First-principles data

amorphous Ta2O5 capacitor with TiN(001) electrodes and 5.2 excess O atoms per nm², Ti atom (bonded to 1 O at 1.81 Å and 5 N at 2.04 to 2.23 Å; bonded to the added O; in the electrode's outer plane) at interstitial O (1.8 Å into the amorphous Ta2O5 from the electrode's outer plane) in a stack by PBEsol ΔSCF on r²SCAN geometries (remark: atoms' shifts narrowly missed their lab check; one small model of the interface; includes a wider rearrangement of the stack; atoms move off their sites) → core-level Ti 2p binding-energy shift (relative to the same atom without the defect) 0.44 eV, initial-state part of the Ti 2p shift (relative to the same atom without the defect) 0.14 eV, final-state (screening) part of the Ti 2p shift (relative to the same atom without the defect) 0.30 eV
amorphous Ga2O3 (a-Ga2O3), O atom (bonded to 3 Ga; 2.41 Å from the defect) at interstitial H (charge +1; as a hydroxyl; nearest metals Ga at 2.3 Å, Ga at 2.6 Å, Ga at 2.7 Å, Ga at 2.7 Å and Ga at 2.9 Å) by HSE06 on r²SCAN geometries (remark: such values missed their lab check; a learned potential made the glass) → quadrupole coupling C_Q of ¹⁷O 4.56 MHz
breaking of the In-O bond in a cluster model of In2O3, InCl2(H2O)-OIn(OH)2(H2O), by aqueous H2O2 along a pathway that preserves the latter's O-O bond, explicit solvation by 3 further H2O, 1 mol dm⁻³ etchant, mechanism in which the metal first coordinates the new ligand by ωB97M-V/SMD//B3LYP-D4 (remark: this method missed its lab check; in ωB97M-V/SMD it lies below a neighboring minimum, so is no barrier from that side; includes the metal's uptake of water; the metal may hold too few waters; forms with a further bridge, which can be much lower, were left out) → Gibbs energy of the second transition state relative to the separated reactants (H transfer, 25 °C) -53.5 kJ/mol
4H-carborundum (P63mc), S-vacancy pair (SC–VC), hk configuration on C sites, total magnetic moment 1 μ_B for q = +3 and 0 μ_B for q = +2 by r2SCAN meta-GGA (remark: the pair isn't bound at some charges; such energies were too low in their lab check) → vertical emission energy if radiative (electron capture at charge +3) 1.80 eV, vertical photoionization energy (hole release from charge +3) 0.80 eV
sinoite (disilicon dinitride oxide), O-on-N antisite defect (ON), net magnetization 0 μB (q = +1), 1 μB (q = 0) by HISS + one-dimensional multiphonon theory with HSE06 coupling (remark: one charge is never the lowest (negative U); one vibration describes it poorly; such values missed their lab check badly, and real capture can be far faster) → direct multiphonon capture cross-section at 300 K (hole capture at charge 0) 9.1e-24 cm²
NiSi2 (nickel disilicide) (Fm-3m), neutral vacancy on the Ni sublattice (VNi), with pure nickel as the reservoir for the removed atom by RPBE on rescaled r²SCAN geometries (remark: not checked against measurements) → formation energy 2.21 eV
wurtzite GaN (P63mc), Be on Ga's site next to a vacancy of N, in its lowest form at each charge by DD-r²SCAN (remark: not checked against measurements) → relaxation volume (charge +2, Fermi level at the valence band top) 3.2 Å³, relaxation volume (charge +2, Fermi level at the conduction band bottom) 15.2 Å³, slope of the formation energy with tensile biaxial strain in the (001) plane (charge +2, Fermi level at the valence band top) -150 meV/%, slope of the formation energy with tensile strain under uniaxial stress along [100] (charge +2, Fermi level at the valence band top, minimum over orientations) -64 meV/%, slope of the formation energy with tensile strain under uniaxial stress along [100] (charge +2, Fermi level at the valence band top, maximum over orientations) -24 meV/%
SiH2CH3 adsorbed on Si-terminated Mo3Si(110) precovered with 8.9 Cl per nm², 1.35 nm² cell by rev-vdW-DF2 (remark: the layer rearranges into a higher form than its reference, and a lower one may exist) → net Bader charge on the adsorbate 0.22 e, work function change on adsorption -0.39 eV, highest harmonic wavenumber of the adsorbate 3097 cm-1